Crystal & Case & Theory & Remark & Vacancy-mechanism activation energy referenced to Ni self-diffusion, ΔE_m − E_b with E_b positive for attraction [eV] \\
\hline
Al on Ni's site in amorphous Zr61Ni39 & mean over sites & PBEsol on r2SCAN geometries & the same calculation in r2SCAN missed its lab check; a learned potential made the glass; some hops differ from the host atom's; only 2 sites gave a value; sites were chosen for an easy hop of the host's atom & 0.04 \\